Simulation summary

compound; space group; method; result
Ta-Nb-Ru compound Ta₂Nb₃Ru; Cmmm; r²SCAN; "5d-projected local density of states at the Fermi level per eV per tantalum atom 0.60; 4d-projected local density of states at the Fermi level per eV per niobium atom 0.54; 4d-projected local density of states at the Fermi level per eV per ruthenium atom 0.35"
PdH₆C₄O₄; P2₁/m; r²SCAN with spin–orbit coupling; "magnitude of the valence-band spin splitting 0.00 meV; α (VB spin splitting) 0.00 eV Å; conduction-electron spin splitting 0.00 meV; spin-splitting strength α in the conduction band 0.00 eV Å"
Cs2SrEuSb2; P-4m2; r²SCAN+rVV10; "centroid of the occupied Sb 5s PDOS (E_VBM = 0) -8.56 eV; 5p-projected electron count per Sb site in the occupied bands 4.5; centroid of the occupied Sb 5p PDOS (E_VBM = 0) -1.71 eV"
LaIn2Ga; P4/mmm; r²SCAN; V/N 25 A^3/atom
gallium vanadium oxide GaVO₄; Cmcm; r²SCAN shifted to the HSE06 gap; "static refractive index n(0) 2.07; ε∞ 4.29; refractive index at 589 nm 2.13; long-wavelength birefringence 0.088; Δn(589 nm) 0.087; Vd 27"
Fe-Pd-Ga compound FePd₈Ga₂; C2/m; r²SCAN; "ρλ along the worst axis 15.8 ×10⁻¹⁶ Ω m²; transport spin polarisation 46 %"
magnesium neptunium sulfide MgNpS₃; P2₁/m; r²SCAN; V/N 21 A^3/atom
Mn-Ru-Al compound MnRu₄Al₃; Pmmm; r²SCAN; V/N 13 A^3/atom
SrCaMgSbAs; Cmc2₁; r²SCAN+rVV10; "density of states effective mass for electrons 0.47 m0; effective density of states in the conduction band at 300 K 8e+18 cm⁻³; energy separation to the next conduction band 1.28 eV; effective mass (holes) 0.38 m0; hole DOS mass mdh 0.51 m0; Nv at 300 K 9.1e+18 cm⁻³"
TlMnBrCl₂; P4/mmm; r²SCAN+U+rVV10; Mn spin moment magnitude (with SOC) 4.41 μB
MnAgAuAl; F-43m; r²SCAN; "mean Mn Bader volume 11.5 Å^3; mean Ag Bader volume 19.1 Å^3; mean Au Bader volume 24.8 Å^3; mean Al Bader volume 8.9 Å^3"
magnesium zinc antimonide Mg₆ZnSb; Amm2; r²SCAN; formation enthalpy -0.1 eV atom⁻¹